Compound	Case	Functional	Remark	Result
a-InGaZnO (In:Ga:Zn = 5:1:3)	metal atom (of those within 4 Å) whose 1s level changes most at an O vacancy (charge +2)	r2SCAN meta-GGA	such values missed their lab check, which had only other elements; a learned potential made the glass; some sites aren't minima in HSE06; some sites include a lasting rearrangement of the glass	¹¹⁵In C_Q magnitude (mean of 13 In sites) 267 MHz; minimum magnitude of the ¹¹⁵In quadrupolar coupling constant C_Q over 13 In sites 124 MHz; largest ¹¹⁵In NMR quadrupolar coupling magnitude C_Q among 13 sites where the atom in question is indium 371 MHz; 1σ dispersion in the magnitude of C_Q (e²qQ/h) for ¹¹⁵In over 13 indium sites 69 MHz
a-InGaZnO (In:Ga:Zn = 3:1:1)	nearest metal to an H on metal at an O vacancy holding two H (charge +2)	r2SCAN meta-GGA	such values missed their lab check, which had only other elements; a learned potential made the glass	¹¹⁵In C_Q magnitude (mean of 4 In sites) 181 MHz; minimum magnitude of the ¹¹⁵In quadrupolar coupling constant C_Q over 4 In sites 82 MHz; largest ¹¹⁵In NMR quadrupolar coupling magnitude C_Q among 4 sites where the atom in question is indium 316 MHz; 1σ dispersion in the magnitude of C_Q (e²qQ/h) for ¹¹⁵In over 4 indium sites 100 MHz
a-InGaZnO (In:Ga:Zn = 1:4:1)	metal with a share of the trapped electrons at an O vacancy (charge 0)	r2SCAN meta-GGA	such values missed their lab check, which had only other elements; a learned potential made the glass; some sites may ionize in a larger cell; some sites include a lasting rearrangement of the glass	¹¹⁵In C_Q magnitude (mean of 10 In sites) 263 MHz; minimum magnitude of the ¹¹⁵In quadrupolar coupling constant C_Q over 10 In sites 93 MHz; largest ¹¹⁵In NMR quadrupolar coupling magnitude C_Q among 10 sites where the atom in question is indium 483 MHz; 1σ dispersion in the magnitude of C_Q (e²qQ/h) for ¹¹⁵In over 10 indium sites 125 MHz
a-InGaZnO (In:Ga:Zn = 10:1:1)	nearest metal to an H on metal at an O vacancy holding two H (charge 0)	r2SCAN meta-GGA	such values missed their lab check, which had only other elements; a learned potential made the glass; some sites include a lasting rearrangement of the glass	¹¹⁵In C_Q magnitude (mean of 10 In sites) 212 MHz; minimum magnitude of the ¹¹⁵In quadrupolar coupling constant C_Q over 10 In sites 77 MHz; largest ¹¹⁵In NMR quadrupolar coupling magnitude C_Q among 10 sites where the atom in question is indium 395 MHz; 1σ dispersion in the magnitude of C_Q (e²qQ/h) for ¹¹⁵In over 10 indium sites 97 MHz; mean absolute value of C_Q(In-115) over the 3 sites bonded to 4 O plus 1 H 282 MHz; mean absolute value of C_Q(In-115) over the 5 sites bonded to 5 O plus 1 H 183 MHz
In-Zn-O in the amorphous phase (In:Zn at. ratio 2:1)	metal with a share of the trapped electrons at an O vacancy holding one H (charge -1; with two electrons trapped on metals)	r2SCAN meta-GGA	such values missed their lab check, which had only other elements; a learned potential made the glass; most sites may ionize in a larger cell; some sites aren't minima in HSE06; some sites include a lasting rearrangement of the glass; most sites are probably less stable than at charge +1	mean abs(C_Q) of ¹¹⁵In bonded to 4 O (16 sites) 225 MHz